Calculated properties

4H-SiC, C<sub>i</sub>–Sc<sub>Si</sub> pair, at the k site of Si, total magnetic moment 0 μ_B for q = +3 and 1 μ_B for q = +2
functional: hybrid DFT (HSE06)
remark: the same atoms are lower as another defect; one charge is never the lowest (negative U); an unsure charge correction
(+3/+2) CTL above the VBM: 0.28 eV
(+3/+2) CTL below the CBM: 2.86 eV

zinc-blende InP, point defect Ag<sub>In</sub>, net magnetization 2 μB (q = 0), 1 μB (q = -1)
functional: DD-r2SCAN
(0/-1) CTL above the VBM: 0.40 eV
(0/-1) CTL below the CBM: 1.08 eV